Calculated properties

formula, space group, case, functional, remark, result
Nb29CuN50, Amm2, -, DFT-r2SCAN, -, volume 13 Å3/atom
ZnTiN2 (zinc titanium nitride), P2_1, (001) surface, r2SCAN+rVV10, -, surface energy per unit area 1.8 J m-2
vysotskite (PdS), P42/m, (121) surface, DFT-r2SCAN, -, surface energy per unit area 0.9 J m-2
V8Al5Ga4Zn14CuN32, P1, Li(Zn), "the study of a defect (r2SCAN, against HSE06's band edges, with one trapped carrier's self-interaction removed)", -, defect formation enthalpy at mid-gap EF under the growth conditions most favourable to the defect 0.47 eV
KNbO3 (potassium niobate), P-1, -, DFT-HSE06, -, computed min. direct gap 5.14 eV
NbCuLa2O6, P2_1/c, -, DFT-r2SCAN, -, computed energy gap 1.6 eV
Ga2Li3N3(0001) surface, P6_3mc, -, DFT-r2SCAN, may be polar, surface energy per unit area 0.9 J m-2
SnRu2Sc3Cs, P4/nmm, -, DFT-r2SCAN, -, volume 25 Å3/atom
Ga4Sc2O9, P6_3/mcm, -, DFT-r2SCAN, -, enthalpy of formation -2.6 eV per atom
Sc2GeSe, I4_1/amd, -, DFT-r2SCAN, -, bulk modulus B0 82 GPa
Mo2Mg3F12, P-42_1m, -, DFT-r2SCAN, -, bulk modulus B0 72 GPa
ReW2VZr2O16, P1, -, r2SCAN+rVV10, -, net magnetization 0.0 Bohr magnetons per atom
Ti3Pr2O9, Pnma, -, DFT-r2SCAN, 4f moments left out, net magnetization 0.0 Bohr magnetons per atom
HgF2, P42/mnm, -, DFT-HSE06, -, computed energy gap 2.7 eV
Ti2Ru4SnGe, I41/amd, (110) surface, r2SCAN+rVV10, -, surface energy per unit area 2.6 J m-2
Nd2Ru2Al2B, I4/mmm, (001) surface, DFT-r2SCAN, -, E_vac − EF 2.4 eV